According to rev-vdW-DF2, the surface reaction CH3CN* + O* ⟶ CH2CN* + OH* on the Mo(110) slab (remark: not checked against measurements) has an energy change of the surface reaction, each species adsorbed on its own of 1.34 eV.